First-principles data

PBE0-D3(BJ) on r²SCAN+rVV10 geometries predicts that one Ar atom in amorphous WO3 (remark: not checked against measurements; a learned potential made the glass; its cells are open ones, with large voids; in some cells counted from a lower form of the glass) has an incorporation energy at the lowest-energy site (relative to the isolated gas species, negative if bound, median of 3 supercells) of -0.24 eV.

harmonic transition-state theory on rev-vdW-DF2 gives BH2OC(CF3)(CHC(CF3)(O))* → BHOC(CF3)(CHC(CF3)(O))* + H* on Ru(0001) (remark: this method missed its lab check on barriers; a lower, chelated state may have been missed; DFT didn't follow the whole path) a log10(kf/s⁻¹) at 200 °C of 11.8, a log10(kf/s⁻¹) at 300 °C of 11.9 and a log10(kf/s⁻¹) at 400 °C of 12.0.